Calculated properties

With HSE06, we obtain for a defect pair of a H interstitial and a H interstitial in monoclinic hafnium(IV) oxide [P21/c] (charge +1, spin 1/2, about C1 symmetry, nucleus: Hf with 7 O at 2.10 to 2.23 Å and 1 H at 2.37 Å, with the most spin) (remark: hardly checked against measurements for such a metal; this charge is never the stable one; the orbital term is left out, and may be large; the isotropic part lacks core polarization) a smallest-magnitude principal value of the ¹⁷⁷Hf hyperfine tensor of -3.63 MHz, a ¹⁷⁷Hf HFC principal value A_ii (second largest in magnitude) of -20.9 MHz and a ¹⁷⁷Hf HFC principal value A_ii (greatest in magnitude) of -30.2 MHz.